The (001) surface of Pt₂PdBa (space group Cm, monoclinic) was studied in DFT (r2SCAN), where its surface energy equals 1.00 J/m2.

Within DFT (r2SCAN), the (010) surface of Mg₃Zn₁₆AlO₂₁H₂₀F₁₉ (space group P1, triclinic) is found to have a surface energy of 0.76 J/m2.